Simulation summary

Mn2Al3Si2 (Cm); r²SCAN; average volume of manganese atoms by Bader partitioning: 15.5 Å^3; average volume of aluminum atoms by Bader partitioning: 11.2 Å^3; average volume of silicon atoms by Bader partitioning: 13.8 Å^3
TbTmS2Br2 (Pmm2); r2SCAN+rVV10; closest Tm–S contact distance: 2.69 angstrom; closest Tb–S contact distance: 2.70 angstrom; closest Tm–Br contact distance: 2.77 angstrom; closest Tb–Br contact distance: 2.81 angstrom
Ti6GeSb2 (P-62m); r²SCAN; volume: 18.0 Å³ per atom
SmGa2 (P6/mmm); r²SCAN; ρλ along the worst axis: 18.6 ×10⁻¹⁶ Ω m²